Relaxed structures from a DFT study of Fe on Y's site in Y2O3 (Ia-3)

They can include metastable forms and reference structures, such as a clean host or a free molecule. Learned potentials proposed many of the starting structures, and made any amorphous part.

A periodic cell (FeO96Y63, charge -1, net moment 4 μB), relaxed in DD-r2SCAN (26.7% exact exchange):
160
Lattice="0 -10.5661 -10.5661 10.5661 0 10.5661 -10.5661 -10.5661 0" pbc="T T T"
O -1.593 -11.834 -9.401
O -4.129 -14.244 -9.299
O -6.55 -17.001 -8.964
Y -7.924 -18.491 -7.921
Y -4.935 -15.849 -7.926
Y -2.636 -13.205 -7.925
Y -0.312 -10.594 -7.92
O -6.551 -14.693 -6.887
O -4.022 -11.723 -6.884
O 1.263 -9.393 -6.883
O -4.126 -17.449 -6.551
O -6.449 -19.519 -6.55
O -1.172 -12.163 -6.545
O -8.969 -17.108 -6.438
O -3.683 -14.582 -6.439
O -1.602 -9.298 -6.435
Y -5.283 -13.208 -5.628
Y -0.003 -7.925 -5.625
Y -2.633 -16.193 -5.287
Y -7.925 -15.503 -5.281
Y -2.641 -10.908 -5.282
Y 2.641 -10.244 -5.305
Y 0.021 -13.207 -4.964
Y -5.287 -18.496 -4.942
O -3.68 -19.866 -4.129
O -6.886 -17.116 -4.129
O -1.599 -14.58 -4.131
O 1.597 -11.827 -4.113
O -3.686 -9.296 -4.124
O -1.152 -17.451 -4.017
O -6.44 -14.248 -4.02
O -4.131 -12.169 -4.015
O 1.148 -8.96 -4.012
O -1.164 -6.881 -4.015
O -4.012 -17.009 -3.684
O -9.301 -14.693 -3.683
O 1.269 -14.686 -3.678
O -1.273 -11.715 -3.679
O 4.014 -9.414 -3.683
Y -2.638 -18.492 -2.642
Y -5.625 -15.85 -2.639
Y -0.34 -15.844 -2.648
Y -7.923 -13.209 -2.634
Y -2.642 -13.208 -2.641
Y 2.638 -13.206 -2.648
Y -4.944 -10.571 -2.635
Y 0.341 -10.565 -2.643
Y 5.628 -10.569 -2.647
Y -2.646 -7.923 -2.64
Y 2.641 -7.925 -2.641
Y -0.346 -5.28 -2.636
O -1.264 -19.979 -1.6
O 1.268 -17.006 -1.601
O -4.011 -14.7 -1.604
O -6.553 -11.729 -1.605
O 4.017 -11.722 -1.599
O -1.272 -9.406 -1.599
O 1.268 -6.435 -1.6
O -1.153 -14.246 -1.267
O -9.408 -12.178 -1.26
O 1.156 -12.167 -1.263
O -4.132 -8.964 -1.266
O 6.446 -8.968 -1.268
O 4.134 -6.889 -1.271
O -1.153 -3.681 -1.262
O -1.598 -17.119 -1.158
O -6.881 -14.588 -1.169
O 3.678 -14.581 -1.158
O -3.685 -11.835 -1.152
O 6.886 -11.835 -1.154
O 1.602 -9.299 -1.154
O -1.604 -6.549 -1.154
Y 0.006 -18.497 -0.342
Y -5.305 -13.208 -0.318
Y 5.283 -13.21 -0.348
Y 0.003 -7.92 -0.341
Y 2.642 -16.195 -0.002
Y -2.643 -15.507 0
Y -7.926 -10.954 0.05
Y 2.641 -10.912 -0.001
Y -2.651 -10.222 0.005
Y 7.935 -10.228 0.006
Y 2.641 -5.605 0.023
Y -2.634 -4.932 0.003
Y -0.001 -13.207 0.345
Y 5.285 -7.924 0.343
Y -5.289 -7.933 0.352
Y 0.046 -2.658 0.386
O 1.604 -14.58 1.156
O -1.601 -11.833 1.156
O -6.9 -9.293 1.159
O 3.685 -9.307 1.155
O 6.884 -6.552 1.153
O -3.682 -6.549 1.156
O 1.602 -4.028 1.158
O 1.155 -17.444 1.267
O -4.112 -14.252 1.263
O -6.433 -12.165 1.263
O 4.126 -12.172 1.267
O -1.158 -8.966 1.268
O 9.42 -8.971 1.272
O 1.165 -6.896 1.267
O -1.262 -14.692 1.601
O 1.267 -11.722 1.605
O -4.023 -9.41 1.603
O 6.553 -9.414 1.603
O 4.019 -6.456 1.601
O -1.273 -4.129 1.613
O 1.295 -1.201 1.642
Y 0.344 -15.848 2.642
Y -2.648 -13.21 2.643
Y 2.641 -13.208 2.642
Y -5.667 -10.606 2.637
Y -0.349 -10.566 2.643
Y 4.938 -10.567 2.641
Y -2.642 -7.925 2.642
Y 2.64 -7.925 2.638
Y 7.924 -7.925 2.642
Y 5.594 -5.255 2.637
Y 0.383 -5.243 2.647
Fe 2.641 -2.642 2.642
O 3.987 -4.082 3.641
O -4.011 -11.72 3.67
O 1.266 -9.415 3.681
O -1.261 -6.439 3.681
O 9.295 -6.435 3.68
O 1.156 -14.243 4.016
O -1.155 -12.171 4.017
O 4.127 -8.971 4.016
O 6.428 -6.879 4.011
O 1.149 -3.684 4.02
O 3.678 -11.835 4.127
O -1.602 -9.3 4.127
O 1.616 -6.556 4.125
O 6.875 -4.015 4.119
O 3.68 -1.254 4.126
Y 0.005 -7.916 4.931
Y 5.236 -2.625 4.898
Y 2.642 -4.895 5.234
Y -2.65 -10.917 5.28
Y 2.64 -10.221 5.285
Y 7.913 -5.621 5.277
Y -0.001 -13.206 5.632
Y 5.276 -7.918 5.626
O 1.604 -11.834 6.442
O 3.677 -6.543 6.432
O 8.963 -4.014 6.437
O 4.124 -3.671 6.544
O 6.435 -1.602 6.545
O 1.156 -8.966 6.552
O -1.266 -11.722 6.887
O 4.014 -9.409 6.885
O 6.546 -6.436 6.884
Y 0.354 -10.571 7.938
Y 2.641 -7.925 7.925
Y 4.928 -5.278 7.912
Y 7.924 -2.641 7.925
O 6.548 -4.127 8.963
O 4.126 -6.883 9.298
O 1.605 -9.306 9.418

A periodic cell (FeO96Y63, charge +1, net moment 4 μB), relaxed in r2SCAN:
160
Lattice="0 -10.6089 -10.6089 10.6089 0 10.6089 -10.6089 -10.6089 0" pbc="T T T"
O -1.597 -11.886 -9.456
O -4.123 -14.311 -9.334
O -6.577 -17.107 -8.993
Y -7.965 -18.582 -7.961
Y -4.961 -15.919 -7.962
Y -2.659 -13.258 -7.952
Y -0.344 -10.613 -7.943
O -6.579 -14.755 -6.918
O -4.03 -11.767 -6.913
O 1.262 -9.44 -6.906
O -6.462 -19.722 -6.586
O -4.154 -17.531 -6.585
O -1.168 -12.227 -6.576
O -8.988 -17.196 -6.473
O -3.701 -14.64 -6.471
O -1.615 -9.334 -6.454
Y -5.308 -13.258 -5.652
Y -0.007 -7.949 -5.648
Y -2.658 -16.252 -5.309
Y -7.96 -15.567 -5.31
Y -2.661 -10.951 -5.296
Y 2.6 -10.288 -5.316
Y -5.312 -18.589 -4.973
Y 0.021 -13.211 -4.973
O -6.916 -17.199 -4.154
O -1.594 -14.622 -4.171
O -3.709 -19.948 -4.148
O 1.621 -11.88 -4.123
O -3.699 -9.342 -4.127
O -1.17 -17.513 -4.038
O -6.469 -14.3 -4.034
O -4.15 -12.217 -4.019
O 1.166 -9.016 -4.04
O -1.152 -6.909 -4.023
O 1.276 -14.748 -3.781
O -4.041 -17.078 -3.708
O -9.331 -14.742 -3.696
O -1.255 -11.773 -3.702
O 4.01 -9.472 -3.716
Y -2.66 -18.565 -2.659
Y -5.654 -15.919 -2.672
Y -0.337 -15.908 -2.676
Y -7.961 -13.252 -2.661
Y -2.653 -13.261 -2.652
Y 5.64 -10.619 -2.658
Y 2.651 -7.956 -2.652
Y 2.655 -13.27 -2.642
Y -4.969 -10.614 -2.627
Y 0.348 -10.603 -2.631
Y -2.646 -7.957 -2.645
Y -0.337 -5.293 -2.646
O -1.282 -20.053 -1.612
O 1.278 -17.062 -1.615
O -4.051 -14.749 -1.601
O 4.025 -11.78 -1.607
O -1.265 -9.443 -1.596
O 1.293 -6.441 -1.588
O -6.581 -11.774 -1.523
O -1.156 -14.305 -1.285
O -9.467 -12.225 -1.265
O 1.163 -12.222 -1.27
O -4.136 -9.009 -1.265
O 6.455 -9.003 -1.28
O 4.137 -6.897 -1.263
O -1.139 -3.685 -1.253
O -1.607 -17.18 -1.176
O -6.927 -14.642 -1.18
O 3.701 -14.648 -1.161
O 6.909 -11.885 -1.163
O -1.596 -6.574 -1.155
O -3.712 -11.9 -1.132
O 1.61 -9.323 -1.15
Y -0.008 -18.563 -0.35
Y -5.327 -13.31 -0.33
Y 5.311 -13.265 -0.342
Y 0.006 -7.933 -0.331
Y 2.657 -16.268 0.002
Y -2.644 -15.571 -0.007
Y -8.025 -10.99 0.024
Y 2.654 -10.954 0.007
Y -2.648 -10.27 0.006
Y 7.955 -10.264 -0.005
Y 2.703 -5.625 0.013
Y -2.628 -4.955 0.005
Y 0.002 -13.263 0.348
Y -5.301 -7.977 0.349
Y 5.31 -7.963 0.344
Y 0.021 -2.623 0.398
O 1.611 -14.645 1.158
O -1.605 -11.882 1.168
O -6.911 -9.403 1.153
O 3.682 -9.325 1.17
O -3.692 -6.588 1.153
O 6.918 -6.578 1.151
O 1.168 -17.538 1.273
O -4.138 -14.295 1.273
O 4.15 -12.216 1.276
O -1.152 -8.991 1.282
O 9.451 -9.004 1.275
O 1.156 -6.8 1.283
O -6.698 -12.483 1.412
O 1.861 -3.86 1.373
O -1.276 -14.755 1.609
O 1.273 -11.767 1.615
O -4.052 -9.487 1.622
O 6.576 -9.451 1.607
O 4.041 -6.473 1.603
O -1.2 -4.128 1.617
O 1.27 -1.18 1.665
Y 0.349 -15.918 2.65
Y -2.647 -13.264 2.648
Y -5.712 -10.665 2.62
Y 5.648 -5.3 2.639
Y 2.652 -13.261 2.653
Y -0.345 -10.603 2.659
Y 4.954 -10.604 2.656
Y -2.653 -7.956 2.653
Y 7.956 -7.956 2.653
Y 2.659 -7.939 2.658
Y 0.406 -5.248 2.686
Fe 2.653 -2.654 2.654
O 4.032 -4.121 3.638
O -4.105 -11.784 3.689
O 1.271 -9.415 3.69
O 9.336 -6.462 3.699
O -1.254 -6.425 3.683
O 1.392 -3.431 3.895
O 3.443 -1.444 3.934
O 1.153 -14.306 4.03
O -1.183 -12.211 4.031
O 4.135 -8.984 4.032
O 6.46 -6.909 4.031
O 3.692 -11.877 4.148
O -1.614 -9.324 4.153
O 1.605 -6.51 4.152
O 6.899 -4.026 4.152
Y 5.282 -2.68 4.908
Y -0.005 -7.936 4.957
Y -2.677 -10.958 5.3
Y 2.646 -10.253 5.303
Y 7.957 -5.649 5.31
Y 2.719 -4.923 5.281
Y -0.008 -13.257 5.648
Y 5.311 -7.959 5.655
O 1.603 -11.874 6.467
O 3.704 -6.566 6.456
O 9.003 -4.028 6.468
O 1.153 -8.989 6.577
O 4.161 -3.688 6.57
O 6.442 -1.619 6.558
O -1.289 -11.76 6.905
O 4.025 -9.459 6.921
O 6.585 -6.469 6.917
Y 0.332 -10.602 7.95
Y 2.652 -7.956 7.957
Y 4.972 -5.311 7.964
Y 7.956 -2.652 7.957
O 6.592 -4.153 9.009
O 4.15 -6.924 9.337
O 1.599 -9.346 9.458

A periodic cell (FeO96Y63, net moment 5 μB), relaxed in r2SCAN:
160
Lattice="0 -10.6089 -10.6089 10.6089 0 10.6089 -10.6089 -10.6089 0" pbc="T T T"
O -1.569 -11.887 -9.448
O -4.134 -14.305 -9.337
O -6.576 -17.084 -9
Y -7.957 -18.569 -7.955
Y -4.957 -15.916 -7.961
Y -2.649 -13.26 -7.957
Y -0.323 -10.63 -7.937
O -6.578 -14.756 -6.916
O -4.033 -11.771 -6.916
O 1.268 -9.434 -6.912
O -6.466 -19.649 -6.583
O -4.149 -17.524 -6.582
O -1.175 -12.217 -6.573
O -8.998 -17.185 -6.466
O -3.696 -14.639 -6.469
O -1.608 -9.338 -6.46
Y -5.305 -13.262 -5.651
Y -0.005 -7.952 -5.648
Y -2.65 -16.256 -5.308
Y -7.958 -15.566 -5.304
Y -2.658 -10.952 -5.3
Y 2.632 -10.286 -5.325
Y -5.309 -18.578 -4.966
Y 0.02 -13.241 -4.981
O -6.914 -17.192 -4.15
O -1.599 -14.632 -4.158
O -3.7 -19.945 -4.145
O 1.608 -11.878 -4.129
O -3.703 -9.335 -4.139
O -1.16 -17.519 -4.032
O -6.467 -14.301 -4.032
O -4.151 -12.218 -4.025
O 1.156 -9.002 -4.033
O -1.165 -6.907 -4.031
O -4.032 -17.078 -3.701
O 1.278 -14.753 -3.735
O -9.335 -14.748 -3.695
O -1.272 -11.765 -3.697
O 4.022 -9.463 -3.705
Y -2.652 -18.566 -2.652
Y -5.649 -15.917 -2.657
Y -0.338 -15.909 -2.665
Y -2.653 -13.261 -2.652
Y 2.65 -13.261 -2.655
Y 5.647 -10.613 -2.655
Y -2.653 -7.956 -2.651
Y 2.652 -7.957 -2.652
Y -7.956 -13.261 -2.648
Y -4.967 -10.613 -2.639
Y 0.343 -10.605 -2.647
Y -0.344 -5.3 -2.649
O -1.273 -20.058 -1.605
O 1.277 -17.07 -1.61
O -4.034 -14.757 -1.606
O -6.584 -11.77 -1.568
O 4.029 -11.774 -1.609
O -1.274 -9.444 -1.602
O 1.281 -6.45 -1.598
O -1.155 -14.304 -1.278
O 1.161 -12.221 -1.272
O -4.145 -9.004 -1.272
O 6.469 -9.006 -1.273
O 4.148 -6.911 -1.271
O -1.143 -3.693 -1.259
O -1.603 -17.187 -1.164
O -6.913 -14.644 -1.174
O 3.695 -14.642 -1.171
O -9.451 -12.226 -1.242
O 6.914 -11.887 -1.156
O 1.608 -9.33 -1.153
O -1.606 -6.577 -1.159
O -3.706 -11.89 -1.145
Y 0.004 -18.568 -0.343
Y -5.326 -13.281 -0.322
Y 5.306 -13.266 -0.348
Y 0.003 -7.944 -0.337
Y 2.656 -16.262 -0.002
Y -2.647 -15.57 -0.004
Y -7.977 -11.009 0.049
Y 2.652 -10.956 0.001
Y -2.656 -10.266 0.005
Y 7.969 -10.271 0.004
Y 2.671 -5.627 0.022
Y -2.639 -4.956 0.001
Y 0 -13.261 0.348
Y -5.306 -7.97 0.349
Y 5.308 -7.962 0.344
Y 0.048 -2.672 0.401
O 1.612 -14.64 1.158
O -1.61 -11.883 1.166
O -6.922 -9.366 1.159
O 3.692 -9.337 1.162
O -3.695 -6.583 1.155
O 6.911 -6.575 1.157
O 1.165 -17.522 1.275
O -4.13 -14.305 1.269
O -6.561 -12.343 1.335
O 4.147 -12.221 1.274
O -1.157 -8.998 1.278
O 9.463 -9.01 1.282
O 1.16 -6.873 1.279
O 1.734 -3.97 1.257
O -1.273 -14.751 1.612
O 1.273 -11.766 1.613
O -4.045 -9.467 1.612
O 6.583 -9.455 1.609
O 4.035 -6.479 1.609
O -1.243 -4.146 1.617
O 1.334 -1.256 1.735
Y -5.705 -10.657 2.633
Y 5.627 -5.283 2.633
Y 0.347 -15.913 2.652
Y -2.656 -13.262 2.653
Y 2.652 -13.261 2.653
Y -0.349 -10.606 2.657
Y 4.957 -10.609 2.653
Y -2.653 -7.957 2.653
Y 2.651 -7.953 2.651
Y 7.956 -7.957 2.653
Y 0.4 -5.256 2.673
Fe 2.651 -2.651 2.653
O 3.97 -4.048 3.571
O -4.063 -11.767 3.688
O 1.271 -9.438 3.696
O 9.329 -6.458 3.696
O -1.26 -6.447 3.693
O 1.157 -14.301 4.032
O -1.172 -12.217 4.034
O 4.139 -9 4.03
O 6.449 -6.903 4.023
O 1.256 -3.57 3.971
O 3.569 -1.334 4.049
O 3.692 -11.882 4.148
O 1.616 -6.547 4.147
O 6.873 -4.026 4.144
O -1.611 -9.33 4.15
Y 5.255 -2.632 4.905
Y 0 -7.943 4.956
Y -2.667 -10.957 5.304
Y 2.648 -10.26 5.307
Y 7.944 -5.642 5.301
Y 2.671 -4.904 5.256
Y 5.3 -7.954 5.648
Y -0.003 -13.257 5.653
O 3.692 -6.564 6.447
O 1.608 -11.88 6.476
O 8.998 -4.026 6.461
O 4.146 -3.688 6.548
O 1.154 -8.998 6.583
O 6.446 -1.612 6.565
O -1.279 -11.764 6.915
O 4.026 -9.452 6.915
O 6.576 -6.464 6.91
Y 4.955 -5.304 7.943
Y 0.348 -10.61 7.971
Y 2.652 -7.957 7.957
Y 7.956 -2.652 7.957
O 6.582 -4.15 8.999
O 4.149 -6.915 9.331
O 1.611 -9.349 9.467

A periodic cell (FeO96Y63, charge -1, net moment 4 μB), relaxed in r2SCAN:
160
Lattice="0 -10.6089 -10.6089 10.6089 0 10.6089 -10.6089 -10.6089 0" pbc="T T T"
O -1.596 -11.884 -9.441
O -4.148 -14.301 -9.336
O -6.579 -17.067 -9
Y -7.956 -18.565 -7.953
Y -4.956 -15.913 -7.958
Y -2.647 -13.259 -7.958
Y -0.31 -10.64 -7.951
O -6.579 -14.755 -6.915
O -4.036 -11.769 -6.912
O 1.271 -9.433 -6.912
O -6.473 -19.598 -6.578
O -4.145 -17.52 -6.579
O -1.174 -12.213 -6.574
O -9.005 -17.179 -6.461
O -3.698 -14.639 -6.464
O -1.608 -9.334 -6.46
Y -5.304 -13.262 -5.65
Y -0.003 -7.957 -5.648
Y -2.644 -16.258 -5.309
Y -7.958 -15.566 -5.302
Y -2.652 -10.952 -5.304
Y 2.652 -10.287 -5.329
Y -5.309 -18.57 -4.963
Y 0.023 -13.26 -4.988
O -1.605 -14.636 -4.15
O -3.695 -19.944 -4.147
O -6.914 -17.187 -4.147
O 1.604 -11.878 -4.132
O -3.701 -9.332 -4.143
O -1.155 -17.522 -4.031
O -6.464 -14.305 -4.034
O -4.149 -12.218 -4.029
O 1.15 -8.996 -4.026
O -1.167 -6.909 -4.03
O -4.027 -17.075 -3.699
O -9.337 -14.755 -3.698
O 1.277 -14.747 -3.695
O -1.28 -11.761 -3.694
O 4.028 -9.455 -3.698
Y -2.649 -18.567 -2.652
Y -0.34 -15.908 -2.659
Y -2.653 -13.261 -2.652
Y 2.649 -13.26 -2.66
Y 0.341 -10.608 -2.655
Y 5.65 -10.612 -2.657
Y -2.656 -7.956 -2.652
Y 2.652 -7.957 -2.652
Y -5.647 -15.915 -2.649
Y -7.955 -13.263 -2.644
Y -4.966 -10.615 -2.645
Y -0.346 -5.302 -2.647
O -1.271 -20.062 -1.607
O 1.275 -17.072 -1.608
O -4.026 -14.762 -1.61
O -6.582 -11.775 -1.609
O 4.031 -11.768 -1.606
O -1.279 -9.447 -1.605
O 1.275 -6.459 -1.606
O -1.156 -14.304 -1.275
O -9.448 -12.227 -1.265
O 1.159 -12.217 -1.27
O -4.151 -9 -1.273
O 6.471 -9.005 -1.274
O 4.153 -6.917 -1.278
O -1.156 -3.696 -1.268
O -1.604 -17.19 -1.161
O -6.909 -14.645 -1.172
O 3.693 -14.638 -1.162
O -3.701 -11.886 -1.154
O 6.914 -11.885 -1.156
O 1.609 -9.335 -1.157
O -1.611 -6.578 -1.157
Y 0.006 -18.572 -0.343
Y -5.329 -13.262 -0.316
Y 5.304 -13.263 -0.349
Y 0.004 -7.952 -0.341
Y 2.653 -16.259 -0.002
Y -2.653 -15.571 0
Y 2.652 -10.956 -0.002
Y -2.662 -10.264 0.005
Y 7.968 -10.27 0.007
Y 2.652 -5.626 0.025
Y -2.645 -4.953 0.002
Y -7.958 -10.999 0.051
Y -0.002 -13.26 0.346
Y 5.306 -7.956 0.344
Y -5.31 -7.965 0.352
Y 0.047 -2.671 0.387
O 1.611 -14.637 1.159
O -1.608 -11.883 1.159
O -6.928 -9.329 1.161
O 3.7 -9.343 1.157
O -3.697 -6.577 1.159
O 6.912 -6.579 1.156
O 1.608 -4.043 1.164
O 1.158 -17.515 1.274
O -4.131 -14.309 1.27
O -6.459 -12.213 1.274
O 4.145 -12.222 1.274
O -1.16 -9.002 1.275
O 9.462 -9.008 1.28
O 1.167 -6.925 1.274
O -1.269 -14.753 1.608
O 1.274 -11.767 1.611
O 6.582 -9.454 1.61
O -4.037 -9.45 1.609
O 4.033 -6.48 1.608
O -1.281 -4.149 1.62
O 1.31 -1.215 1.656
Y -5.688 -10.648 2.647
Y 2.65 -7.958 2.649
Y 5.613 -5.274 2.647
Y 0.345 -15.912 2.653
Y -2.659 -13.263 2.654
Y 2.652 -13.261 2.652
Y -0.35 -10.609 2.654
Y 4.959 -10.61 2.652
Y -2.653 -7.957 2.652
Y 7.956 -7.957 2.652
Y 0.383 -5.265 2.657
Fe 2.651 -2.652 2.654
O 3.994 -4.09 3.65
O -4.024 -11.765 3.685
O 1.273 -9.455 3.696
O -1.268 -6.463 3.696
O 9.33 -6.459 3.695
O 1.159 -14.3 4.031
O -1.158 -12.221 4.032
O 4.146 -9.008 4.031
O 6.451 -6.906 4.025
O 1.155 -3.699 4.031
O 3.692 -11.885 4.146
O -1.608 -9.336 4.146
O 1.623 -6.584 4.144
O 6.899 -4.029 4.137
O 3.695 -1.262 4.14
Y 5.256 -2.633 4.918
Y 0.005 -7.949 4.953
Y -2.66 -10.96 5.303
Y 2.65 -10.263 5.307
Y 7.944 -5.643 5.298
Y 2.653 -4.915 5.254
Y 5.297 -7.951 5.648
Y -0.001 -13.259 5.654
O 1.611 -11.884 6.467
O 3.692 -6.571 6.455
O 8.998 -4.028 6.461
O 1.158 -9.002 6.581
O 4.143 -3.686 6.57
O 6.459 -1.608 6.574
O -1.272 -11.768 6.916
O 4.028 -9.45 6.913
O 6.575 -6.461 6.912
Y 4.949 -5.3 7.943
Y 0.355 -10.613 7.971
Y 2.652 -7.957 7.957
Y 7.956 -2.652 7.957
O 6.576 -4.146 8.998
O 4.145 -6.911 9.333
O 1.612 -9.342 9.459
